compound	symmetry	system	method	result	measured
C<sub>2</sub>N<sub>4</sub>S<sub>2</sub>	C2/m, no. 12	-	r²SCAN	mass per unit volume 1.83 g/cc; decomposition energy (negative if stable) 385 meV atom⁻¹; cohesive energy per atom 4.66 eV per atom	-
Cr2MoO5(OH)	Pmn21	-	r2SCAN+U	mass per unit volume 5.09 g/cc; decomposition energy (negative if stable) 43 meV atom⁻¹	-
BaRuOsO6	P312	-	r²SCAN	mass per unit volume 6.42 g/cc; decomposition energy (negative if stable) 2 meV atom⁻¹; cohesive energy per atom 5.40 eV per atom	-
RbBeP	C2/m, no. 12	-	r2SCAN+rVV10	mass per unit volume 2.87 g/cc; decomposition energy (negative if stable) -109 meV atom⁻¹; cohesive energy per atom 3.34 eV per atom	-
Ba<sub>9</sub>Sr<sub>40</sub>Zn<sub>26</sub>	P2/m, no. 10	-	GGA-PBEsol	mass per unit volume 3.66 g/cc; electronic DOS g(E<sub>F</sub>) 1.09 per eV per atom	-
LaTe<sub>2</sub>	P-62m, no. 189	-	GGA-PBE	mass per unit volume 6.71 g/cc; decomposition energy (negative if stable) 165 meV atom⁻¹; cohesive energy per atom 4.26 eV per atom; electronic DOS g(E<sub>F</sub>) 0.66 per eV per atom	LaTe2 (Fe2As structure, P4/nmm): density = 6.82 g/cm³
Ca<sub>4</sub>Cu<sub>3</sub>ThO<sub>12</sub>	Im-3, no. 204	-	r²SCAN	mass per unit volume 4.94 g/cc; decomposition energy (negative if stable) 365 meV atom⁻¹; cohesive energy per atom 4.86 eV per atom	-
ordered W<sub>0.5</sub>Mo<sub>0.5</sub>C	P6<sub>3</sub>/mmc, no. 194	-	GGA-PBE	mass per unit volume 11.97 g/cc; decomposition energy (negative if stable) 103 meV atom⁻¹; cohesive energy per atom 7.64 eV per atom; electronic DOS g(E<sub>F</sub>) 0.31 per eV per atom	-
NaBa<sub>2</sub>GdTe<sub>4</sub>	I-42d, no. 122	-	r2SCAN+rVV10	mass per unit volume 4.81 g/cc; decomposition energy (negative if stable) 224 meV atom⁻¹; cohesive energy per atom 4.09 eV per atom	-
MnMo<sub>2</sub>O<sub>4</sub>	Ima2, no. 46	-	r²SCAN	mass per unit volume 6.67 g/cc; decomposition energy (negative if stable) 84 meV atom⁻¹; cohesive energy per atom 5.56 eV per atom	-
U2AsP	P63/mmc	-	r²SCAN	mass per unit volume 9.81 g/cc; cohesive energy per atom 5.43 eV per atom; electronic DOS g(E<sub>F</sub>) 0.461 per eV per atom	-
tetragonal Ti2KF7	I4/mmm	-	r²SCAN	mass per unit volume 3.50 g/cc; decomposition energy (negative if stable) 55 meV atom⁻¹; cohesive energy per atom 5.15 eV per atom	-
KAl(CO<sub>3</sub>)<sub>2</sub>	P-3m1, no. 164	-	r2SCAN+rVV10	mass per unit volume 2.29 g/cc; decomposition energy (negative if stable) 120 meV atom⁻¹; cohesive energy per atom 5.73 eV per atom	-
MgCoNi	Cmcm, no. 63	-	r²SCAN	mass per unit volume 5.99 g/cc; decomposition energy (negative if stable) 34 meV atom⁻¹; cohesive energy per atom 3.76 eV per atom; electronic DOS g(E<sub>F</sub>) 0.55 per eV per atom	-
LiCrMo<sub>2</sub>O<sub>8</sub>	P1, no. 1	-	r2SCAN+U	mass per unit volume 4.89 g/cc; decomposition energy (negative if stable) 10 meV atom⁻¹	-
NaPbO(BO<sub>3</sub>)	Pnma, no. 62	-	r²SCAN	mass per unit volume 5.58 g/cc; cohesive energy per atom 4.85 eV per atom	-
TiI2F2	I4/mmm	-	r2SCAN+D4	mass per unit volume 4.37 g/cc	-
AuIn<sub>2</sub>	P6<sub>3</sub>/mmc, no. 194	-	r²SCAN	mass per unit volume 9.67 g/cc; decomposition energy (negative if stable) 127 meV atom⁻¹; cohesive energy per atom 2.93 eV per atom; electronic DOS g(E<sub>F</sub>) 0.29 per eV per atom	AuIn2 (Fm-3m): density = 10.3 g/cm³
Mg<sub>2</sub>Hf<sub>3</sub>Zr<sub>2</sub>O<sub>12</sub>	P-1, no. 2	-	GGA-PBE	mass per unit volume 7.03 g/cc; decomposition energy (negative if stable) 31 meV atom⁻¹; cohesive energy per atom 7.05 eV per atom	-
GaOs2O6	P21/c	-	r²SCAN	mass per unit volume 9.62 g/cc; cohesive energy per atom 5.35 eV per atom; electronic DOS g(E<sub>F</sub>) 0.425 per eV per atom	-
RbCuSe	P4/nmm	-	r²SCAN	mass per unit volume 5.08 g/cc; decomposition energy (negative if stable) 140 meV atom⁻¹; cohesive energy per atom 3.08 eV per atom	-
TaIr	Pnma, no. 62	-	GGA-PBE	mass per unit volume 18.36 g/cc; decomposition energy (negative if stable) 28 meV atom⁻¹; cohesive energy per atom 8.30 eV per atom; electronic DOS g(E<sub>F</sub>) 0.54 per eV per atom	-
Ti<sub>3</sub>MoC<sub>2</sub>Se<sub>2</sub>	P6<sub>3</sub>mc, no. 186	NSP calculation	GGA-PBE	mass per unit volume 6.45 g/cc; cohesive energy per atom 6.19 eV per atom; electronic DOS g(E<sub>F</sub>) 0.58 per eV per atom	-
LiNdMnGe<sub>2</sub>	I-4m2, no. 119	-	r²SCAN	mass per unit volume 6.12 g/cc; decomposition energy (negative if stable) 8 meV atom⁻¹; electronic DOS g(E<sub>F</sub>) 0.45 per eV per atom	-
RbIO<sub>3</sub>	R3m, no. 160	-	r²SCAN	mass per unit volume 4.62 g/cc; cohesive energy per atom 3.11 eV per atom	density = 4.471 g/cm³ (305 K)
TiMn<sub>2</sub>Au<sub>2</sub>	I4/mmm, no. 139	-	r²SCAN	mass per unit volume 11.22 g/cc; decomposition energy (negative if stable) 57 meV atom⁻¹; cohesive energy per atom 3.94 eV per atom; electronic DOS g(E<sub>F</sub>) 0.54 per eV per atom	-
AuTa<sub>2</sub>S<sub>6</sub>	C2/m, no. 12	-	rev-vdW-DF2	mass per unit volume 7.01 g/cc; decomposition energy (negative if stable) 26 meV atom⁻¹; electronic DOS g(E<sub>F</sub>) 0.26 per eV per atom	-
YCuPb	P6<sub>3</sub>mc, no. 186	-	r²SCAN	mass per unit volume 8.89 g/cc; decomposition energy (negative if stable) 21 meV atom⁻¹; cohesive energy per atom 4.12 eV per atom; electronic DOS g(E<sub>F</sub>) 0.12 per eV per atom	-
LiMgPdSb	F-43m, no. 216	-	HSE06	mass per unit volume 6.30 g/cc; decomposition energy (negative if stable) 50 meV atom⁻¹	-
AgB<sub>5</sub>S<sub>8</sub>	Imm2, no. 44	-	r²SCAN	mass per unit volume 3.34 g/cc; decomposition energy (negative if stable) 164 meV atom⁻¹; cohesive energy per atom 4.38 eV per atom	-
CsCd<sub>4</sub>Sb<sub>3</sub>	Cmcm, no. 63	-	r2SCAN+rVV10	mass per unit volume 6.25 g/cc; decomposition energy (negative if stable) -3 meV atom⁻¹; cohesive energy per atom 2.09 eV per atom	-
Li<sub>2</sub>PtO<sub>2</sub>	Immm, no. 71	-	r²SCAN	mass per unit volume 7.66 g/cc; decomposition energy (negative if stable) 27 meV atom⁻¹; cohesive energy per atom 4.37 eV per atom	-